Simulation summary

Calculations on tetragonal Sr4CuO5 (strontium copper oxide) (I-4) with r2SCAN yield a largest local moment of 0.59 μ_B, a μ_0M of 0.00 T and an energy change from FM to the most stable non-FM ordering of -1 meV per magnetic atom.
With r2SCAN, we obtain for HfMn4P2 (P42/mnm) a largest local moment of 2.28 μ_B, a μ_0M of 0.00 T, an abs(P(E_F)) of 0.00 % and an energy change from FM to the most stable non-FM ordering of -97 meV per magnetic atom.
With r2SCAN, we obtain for orthorhombic Co-Pd compound CoPd (Cmcm) a largest local moment of 2.20 μ_B, a μ_0M of 1.06 T, an abs(P(E_F)) of 60 % and an energy change from FM to the most stable non-FM ordering of 57 meV per magnetic atom. In the lab, CoPd (phase not stated) shows an ordered moment of 1.97 μB (for Co, neutron diffraction). In the lab, CoPd (Fm-3m) shows a saturation moment per atom of 1.16 μB (extrapolated to 0 K and infinite field, magnetic induction).
With r2SCAN, we obtain for monoclinic Y5Si2 (yttrium silicide) (P21/m) (remark: the magnetic order is undecided) a largest local moment of 0.32 μ_B, a μ_0M of 0.22 T, an abs(P(E_F)) of 47 % and an energy change from FM to the most stable non-FM ordering of 1 meV per magnetic atom.
Calculations on monoclinic Ni2WO5 (nickel tungsten oxide) (C2/m) with r2SCAN+U yield a largest local moment of 1.68 μ_B, a μ_0M of 0.26 T and an energy change from FM to the most stable non-FM ordering of -34 meV per magnetic atom.
With r2SCAN+rVV10, we obtain for FePdSnGeS4 (P63mc) a largest local moment of 3.21 μ_B, a μ_0M of 0.00 T, an abs(P(E_F)) of 0.00 % and an energy change from FM to the most stable non-FM ordering of -275 meV per magnetic atom.
With r2SCAN+U, we obtain for tetragonal Mn2Si3O8 (P-4) a largest local moment of 4.06 μ_B, a μ_0M of 0.00 T and an energy change from FM to the most stable non-FM ordering of -140 meV per magnetic atom.
Calculations on monoclinic CuHg2NiO4 (copper mercury nickel oxide) (P2/c) with r2SCAN yield a largest local moment of 1.59 μ_B, a μ_0M of 0.00 T and an energy change from FM to the most stable non-FM ordering of -19 meV per magnetic atom.
With r2SCAN+rVV10, we obtain for hexagonal CuCoCr2Te6 (copper cobalt chromium telluride) (P-62m) a largest local moment of 3.13 μ_B, a μ_0M of 0.00 T, an abs(P(E_F)) of 0.00 % and an energy change from FM to the most stable non-FM ordering of -18 meV per magnetic atom.
Calculations on cubic Co7Si (cobalt silicide) (Fm-3m) with r2SCAN yield a largest local moment of 1.89 μ_B, a μ_0M of 1.55 T, an abs(P(E_F)) of 33 % and an energy change from FM to the most stable non-FM ordering of 104 meV per magnetic atom.
Calculations on monoclinic FeNb2O7 (iron niobium oxide) (P2/c) with r2SCAN+U+rVV10 yield a largest local moment of 3.25 μ_B, a μ_0M of 0.00 T and an energy change from FM to the most stable non-FM ordering of -14 meV per magnetic atom.
Calculations on monoclinic KLaNiN2 (potassium lanthanum nickel nitride) (C2/m) with r2SCAN (remark: the magnetic order is undecided) yield a largest local moment of 0.19 μ_B, a μ_0M of 0.04 T, an abs(P(E_F)) of 17 % and an energy change from FM to the most stable non-FM ordering of 0.0 meV per magnetic atom.
With PBEsol, we obtain for tetragonal FeTh2N4 (iron thorium nitride) (I4/mmm) (remark: the magnetic order is undecided) a largest local moment of 1.48 μ_B, a μ_0M of 0.28 T, an abs(P(E_F)) of 18 % and an energy change from FM to the most stable non-FM ordering of 0.0 meV per magnetic atom.
With r2SCAN, we obtain for cubic Fe12Pd4N3 (iron palladium nitride) (Im-3m) a largest local moment of 2.81 μ_B, a μ_0M of 1.84 T, an abs(P(E_F)) of 95 % and an energy change from FM to the most stable non-FM ordering of 105 meV per magnetic atom.
Calculations on rhombohedral Cr2OsC (chromium osmium carbide) (R-3m) with r2SCAN yield a largest local moment of 1.07 μ_B, a μ_0M of 0.00 T, an abs(P(E_F)) of 0.00 % and an energy change from FM to the most stable non-FM ordering of -27 meV per magnetic atom.
Calculations on trigonal Mn-Cu compound MnCu2 (P-3m1) with r2SCAN yield a largest local moment of 3.58 μ_B, a μ_0M of 0.00 T, an abs(P(E_F)) of 0.00 % and an energy change from FM to the most stable non-FM ordering of -225 meV per magnetic atom.
With r2SCAN+U, we obtain for rhombohedral NaGaCr2O4 (sodium gallium chromium oxide) (R3m) (remark: the magnetic order is undecided) a largest local moment of 2.47 μ_B, an abs(P(E_F)) of 0.00 % and an energy change from FM to the most stable non-FM ordering of -26 meV per magnetic atom.
Calculations on monoclinic FeScRuO5 (iron scandium ruthenium oxide) (P2/m) with r2SCAN+U yield a largest local moment of 3.74 μ_B, a μ_0M of 0.00 T and an energy change from FM to the most stable non-FM ordering of -87 meV per magnetic atom.
With r2SCAN+U, we obtain for rhombohedral Mn2HfF12 (manganese hafnium fluoride) (R-3) (remark: the magnetic order is undecided) a largest local moment of 2.35 μ_B, a μ_0M of 0.33 T and an energy change from FM to the most stable non-FM ordering of 0.0 meV per magnetic atom.
Calculations on orthorhombic FrFe2Cl7 (francium iron chloride) (Aea2) with r2SCAN+U yield a largest local moment of 3.87 μ_B, a μ_0M of 0.00 T and an energy change from FM to the most stable non-FM ordering of -24 meV per magnetic atom.
Calculations on monoclinic Y2Sc2ZrP3 (yttrium scandium zirconium phosphide) (C2/m) with r2SCAN+rVV10 (remark: the magnetic order is undecided) yield a largest local moment of 0.40 μ_B, a μ_0M of 0.00 T, an abs(P(E_F)) of 0.00 % and an energy change from FM to the most stable non-FM ordering of -0.6 meV per magnetic atom.
With HSE06, we obtain for orthorhombic Mg4NiMn3O8 (magnesium nickel manganese oxide) (C222) a largest local moment of 4.24 μ_B, a μ_0M of 0.00 T and an energy change from FM to the most stable non-FM ordering of -34 meV per magnetic atom.
With r2SCAN, we obtain for orthorhombic Lu2Fe3Si4 (lutetium iron silicide) (Cmcm) (remark: the magnetic order is undecided) a largest local moment of 2.57 μ_B, a μ_0M of 0.00 T, an abs(P(E_F)) of 0.00 % and an energy change from FM to the most stable non-FM ordering of -2 meV per magnetic atom.
With r2SCAN+U, we obtain for Co2GaF7 (P-1) a largest local moment of 2.64 μ_B, a μ_0M of 0.08 T and an energy change from FM to the most stable non-FM ordering of -11 meV per magnetic atom.
With r2SCAN, we obtain for orthorhombic La3Y2Si5 (lanthanum yttrium silicide) (Cmcm) (remark: the magnetic order is undecided) a largest local moment of 0.07 μ_B, a μ_0M of 0.04 T, an abs(P(E_F)) of 21 % and an energy change from FM to the most stable non-FM ordering of 2 meV per magnetic atom.
With r2SCAN+U, we obtain for Ni2Sc2O5 (Cmcm) a largest local moment of 1.68 μ_B, a μ_0M of 0.00 T and an energy change from FM to the most stable non-FM ordering of -3 meV per magnetic atom.
Calculations on monoclinic K4Fe12O19(OH)2 (C2/m) with r2SCAN+U yield a largest local moment of 3.97 μ_B, a μ_0M of 0.00 T and an energy change from FM to the most stable non-FM ordering of -267 meV per magnetic atom.
With r2SCAN, we obtain for tetragonal U3Si (uranium silicide) (I4/mmm) (remark: the magnetic order is undecided) a largest local moment of 0.63 μ_B, a μ_0M of 0.25 T, an abs(P(E_F)) of 33 % and an energy change from FM to the most stable non-FM ordering of 3 meV per magnetic atom.
With r2SCAN, we obtain for tetragonal Fe-Pd compound Fe5Pd (P4/mmm) (remark: the magnetic order is undecided) a largest local moment of 3.42 μ_B, a μ_0M of 2.19 T, an abs(P(E_F)) of 64 % and an energy change from FM to the most stable non-FM ordering of 1 meV per magnetic atom.
With r2SCAN+rVV10, we obtain for monoclinic Cr4Sb2P3 (Pm) a largest local moment of 3.17 μ_B, a μ_0M of 0.17 T, an abs(P(E_F)) of 8 % and an energy change from FM to the most stable non-FM ordering of -64 meV per magnetic atom.
Calculations on monoclinic BiFeO4 (bismuth iron oxide) (P2/c) with r2SCAN+U yield a largest local moment of 3.97 μ_B, a μ_0M of 0.00 T and an energy change from FM to the most stable non-FM ordering of -64 meV per magnetic atom.
With r2SCAN+U+rVV10, we obtain for Bi3NiO6 (P-1) (remark: the magnetic order is undecided) a largest local moment of 1.69 μ_B, a μ_0M of 0.05 T and an energy change from FM to the most stable non-FM ordering of 0.0 meV per magnetic atom.